Calculations on the reaction N-H* + SiCl4 → N-SiCl3* + HCl (first ligand exchange) on (101) face of α-cristobalite (SiO2) bearing 4.9 NH2 per square nanometre (in-plane supercell area of 1.63 nm²) with rev-vdW-DF2//r2SCAN+rVV10 (remark: not checked against measurements; the surface is metastable, as it has a lower form) yield an adsorption energy before reaction (negative if bound) of -0.40 eV, a reaction energy (from the separated reactants to the separated products) of -0.05 eV, a reaction energy (from the separated reactants to the separated products, at the best site found) of -0.17 eV, a reaction energy (from the separated reactants to the adsorbed products, before desorption) of -0.25 eV and a desorption energy of the gaseous product of 0.20 eV.

With r2SCAN+rVV10, we obtain for the reaction C4H9S* + H2O → BuSH + OH* at a full inhibitor layer of butanethiol (bound by BuSH + OH* → C4H9S* + H2O; 4.1 per nm²) on amorphous WO3 with 4.1 OH/nm² (model of the native oxide on W) (A = 1.46 nm² per cell) (remark: this method missed its lab check on layers' densities and losses; one patch of a glass that a learned potential made) a reaction energy (from the separated reactants to the adsorbed products) of -0.64 eV, a reaction energy (from the separated reactants to the separated products) of -0.08 eV and a desorption energy of the gaseous product of 0.55 eV.

With RPBE//r2SCAN+rVV10, we obtain for the reaction 1/2 Br2(g) → Br(surface) on initially bare Au(100), after adsorbing 17.8 Br per nm² (1.34 nm² cell) (remark: r2SCAN+rVV10 missed its lab check; a rebuilt layer, which a real surface needn't reach) a mean reaction energy (from zero up to this coverage) of -0.21 eV and a mean reaction energy (from 11.9 per nm² up to this coverage) of 0.14 eV.

Calculations on an In atom (bonded to 6 O; 3.49 Å from the defect) at interstitial H (charge -1; as a hydroxyl; nearest metals Ga at 2.4 Å, In at 2.5 Å, Ga at 2.6 Å, In at 2.6 Å and In at 2.7 Å) in amorphous indium gallium oxide with an atomic In:Ga ratio of 2:1 with r2SCAN meta-GGA (remark: not checked against measurements; a learned potential made the glass; metals trap two of the electrons, and in HSE06 such forms are almost never as stable as charge +1; without the cell's charged background, about 0.2 eV higher per unit of positive charge; with the core hole its sign may differ) yield an initial-state In 1s binding-energy shift (relative to its element's mean in the defect-free film) of 0.17 eV and an initial-state In 1s binding-energy shift (relative to the same atom without the defect) of 0.04 eV.